When an N atom (bonded to 2 Si at 1.62 to 1.68 Å with an angle of 132°; 4.0 Å from the defect's centre; 0.4 Å into the amorphous Si3N4 from the interface) at a Si vacancy (charge 0; 2.5 Å into the Si from the interface) in a stack of Si3N4 on Si(001) is calculated with HSE06 ΔSCF (remark: atoms' shifts narrowly missed their lab check; one small model of the interface; atoms move off their sites), the N 1s binding energy shift with respect to the same atom without the defect is 0.66 eV.
When an N atom (bonded to 3 H, and to Ga of the surface; donating an H bond to N) of intact adsorbed NH3 on bare (10-10) face of GaN (coverage 1.01 per nm²) is calculated with PBEsol ΔSCF on r2SCAN+rVV10 geometries (remark: not checked against measurements), the EB(N 1s) − EB(N 1s of N bonded to 3 H in gas-phase NH3) is 0.12 eV.
When Mg on B's site next to a vacancy of N in BN in F-43m (charge -2, atom: N with 3 B at 1.49 to 1.51 Å and 1 Mg at 1.90 Å, 1.9 Å from the defect) is calculated with PBEsol ΔSCF on r2SCAN geometries (remark: such values missed their lab check; the ground state's spin is unsure), the ΔBE(N 1s) vs. defect-free bulk is -2.69 eV.
We ran r2SCAN ΔSCF on HSE06 geometries on an N atom (bonded to 3 Si at 1.73 to 1.79 Å; 2.5 Å from the defect's centre; 3.2 Å into the amorphous Si3N4 from the interface) at interstitial O (charge -2; 2.6 Å into the amorphous Si3N4 from the interface) in a stack of SiO2/Si3N4 interface (remark: atoms' shifts narrowly missed their lab check; one small model of the interface) and found that its N 1s binding energy shift with respect to the same atom without the defect is -2.06 eV.